First-principles data

Within DFT-r2SCAN, Pd8Cu2Si in C2/m, monoclinic is found to have an ωp of 3.66 eV, an RMS Fermi velocity of 3.82 ×10⁵ m/s, a product of resistivity and mean free path of 16.7 ×10⁻¹⁶ Ω m², a smallest intraband plasma frequency of 2.74 eV, a maximum Drude plasma frequency of 4.07 eV and a figure of merit ρλ along the optimal transport axis of 14.4 ×10⁻¹⁶ Ω m².

Within DFT-r2SCAN, Ca2Ni3SnGe in Pmma, orthorhombic is found to have an ωp of 2.68 eV, an RMS Fermi velocity of 3.13 ×10⁵ m/s, a product of resistivity and mean free path of 23.5 ×10⁻¹⁶ Ω m², a smallest intraband plasma frequency of 1.19 eV, a maximum Drude plasma frequency of 3.31 eV and a figure of merit ρλ along the optimal transport axis of 15.5 ×10⁻¹⁶ Ω m².

Within DFT-r2SCAN, InGa6Sn in Amm2, orthorhombic is found to have an ωp of 8.60 eV, an RMS Fermi velocity of 12.4 ×10⁵ m/s, a product of resistivity and mean free path of 8.67 ×10⁻¹⁶ Ω m², a smallest intraband plasma frequency of 8.40 eV, a maximum Drude plasma frequency of 8.97 eV and a figure of merit ρλ along the optimal transport axis of 8.21 ×10⁻¹⁶ Ω m².

Rh5IrZn6 in Cmmm, orthorhombic was studied in DFT-r2SCAN, where its ωp equals 6.85 eV, its RMS Fermi velocity equals 7.19 ×10⁵ m/s, its product of resistivity and mean free path equals 7.93 ×10⁻¹⁶ Ω m², its smallest intraband plasma frequency equals 6.64 eV, its maximum Drude plasma frequency equals 7.09 eV and its figure of merit ρλ along the optimal transport axis equals 7.50 ×10⁻¹⁶ Ω m².

Within DFT-r2SCAN, Nb3Co8Al in P3m1, trigonal is found to have an ωp of 2.36 eV, an RMS Fermi velocity of 1.57 ×10⁵ m/s, a product of resistivity and mean free path of 15.0 ×10⁻¹⁶ Ω m², a smallest intraband plasma frequency of 2.13 eV, a maximum Drude plasma frequency of 2.47 eV and a figure of merit ρλ along the optimal transport axis of 14.1 ×10⁻¹⁶ Ω m².

Within DFT-r2SCAN, RaMgGe in P4/nmm is found to have an ωp of 1.11 eV, an RMS Fermi velocity of 4.33 ×10⁵ m/s, a product of resistivity and mean free path of 184 ×10⁻¹⁶ Ω m², a smallest intraband plasma frequency of 0.72 eV, a maximum Drude plasma frequency of 1.27 eV and a figure of merit ρλ along the optimal transport axis of 153 ×10⁻¹⁶ Ω m².

Within DFT-r2SCAN, NiRh3Ir12 in P4/mmm is found to have an ωp of 6.93 eV, an RMS Fermi velocity of 5.19 ×10⁵ m/s, a product of resistivity and mean free path of 5.81 ×10⁻¹⁶ Ω m², a smallest intraband plasma frequency of 6.07 eV, a maximum Drude plasma frequency of 7.32 eV and a figure of merit ρλ along the optimal transport axis of 5.26 ×10⁻¹⁶ Ω m².

Within DFT-r2SCAN, ScMgZr in P4/nmm, tetragonal is found to have an ωp of 3.20 eV, an RMS Fermi velocity of 3.72 ×10⁵ m/s, a product of resistivity and mean free path of 19.2 ×10⁻¹⁶ Ω m², a smallest intraband plasma frequency of 1.85 eV, a maximum Drude plasma frequency of 3.69 eV and a figure of merit ρλ along the optimal transport axis of 14.4 ×10⁻¹⁶ Ω m².

CrNiP in Pnma, orthorhombic was studied in DFT-r2SCAN, where its ωp equals 1.73 eV, its RMS Fermi velocity equals 3.02 ×10⁵ m/s, its product of resistivity and mean free path equals 53.2 ×10⁻¹⁶ Ω m², its smallest intraband plasma frequency equals 1.64 eV, its maximum Drude plasma frequency equals 1.82 eV and its figure of merit ρλ along the optimal transport axis equals 45.1 ×10⁻¹⁶ Ω m².

Pt6Cu5Al in Cmmm, orthorhombic was studied in DFT-r2SCAN, where its ωp equals 5.92 eV, its RMS Fermi velocity equals 6.71 ×10⁵ m/s, its product of resistivity and mean free path equals 10.1 ×10⁻¹⁶ Ω m², its smallest intraband plasma frequency equals 5.71 eV, its maximum Drude plasma frequency equals 6.19 eV and its figure of merit ρλ along the optimal transport axis equals 9.16 ×10⁻¹⁶ Ω m².

VAl14 in P42/mnm, tetragonal was studied in DFT-r2SCAN, where its ωp equals 4.36 eV, its RMS Fermi velocity equals 5.33 ×10⁵ m/s, its product of resistivity and mean free path equals 15.2 ×10⁻¹⁶ Ω m², its smallest intraband plasma frequency equals 3.94 eV, its maximum Drude plasma frequency equals 5.11 eV and its figure of merit ρλ along the optimal transport axis equals 11.0 ×10⁻¹⁶ Ω m².

Pt3Ga7 in Im-3m was studied in DFT-r2SCAN, where its ωp equals 4.92 eV, its RMS Fermi velocity equals 8.51 ×10⁵ m/s and its product of resistivity and mean free path equals 17.8 ×10⁻¹⁶ Ω m².

Within DFT-r2SCAN, Hf2Au2In in P42/mnm, tetragonal is found to have an ωp of 2.44 eV, an RMS Fermi velocity of 3.54 ×10⁵ m/s, a product of resistivity and mean free path of 32.5 ×10⁻¹⁶ Ω m², a smallest intraband plasma frequency of 1.72 eV, a maximum Drude plasma frequency of 2.73 eV and a figure of merit ρλ along the optimal transport axis of 27.3 ×10⁻¹⁶ Ω m².

Within DFT-r2SCAN, L21 Au2MnAl is found to have an ωp of 7.69 eV, an RMS Fermi velocity of 10.1 ×10⁵ m/s, a product of resistivity and mean free path of 9.07 ×10⁻¹⁶ Ω m² and a current spin polarization of 29 %.

Y2BiTeO8 in Cmmm, orthorhombic was studied in DFT-r2SCAN, where its ωp equals 2.34 eV, its RMS Fermi velocity equals 4.65 ×10⁵ m/s, its product of resistivity and mean free path equals 43.3 ×10⁻¹⁶ Ω m², its smallest intraband plasma frequency equals 0.31 eV, its maximum Drude plasma frequency equals 3.70 eV and its figure of merit ρλ along the optimal transport axis equals 17.3 ×10⁻¹⁶ Ω m².

CaCoGa2 in R-3m, rhombohedral was studied in DFT-r2SCAN, where its ωp equals 3.51 eV, its RMS Fermi velocity equals 5.13 ×10⁵ m/s, its product of resistivity and mean free path equals 22.9 ×10⁻¹⁶ Ω m², its smallest intraband plasma frequency equals 1.25 eV, its maximum Drude plasma frequency equals 4.21 eV and its figure of merit ρλ along the optimal transport axis equals 16.2 ×10⁻¹⁶ Ω m².